Simulation summary

formula & symmetry & functional & energy of mixing ΔE_mix (reference states: GaP and AlP, both in space group F-43m) [meV atom⁻¹] \\
\hline
ordered Al0.5Ga0.5P & P-4m2, tetragonal & PBEsol+D3(BJ) & 3.801 \\